Calculated properties

Formula & Space group & Functional & Calculated band gap [eV] \\
\hline
Al3P2As & I-4m2 & GW (G0W0@PBE) & 2.2 \\
ordered HfSn$_{0.5}$Si$_{0.5}$O$_{4}$ & Cmm2, #35 & r2SCAN & 3.3 \\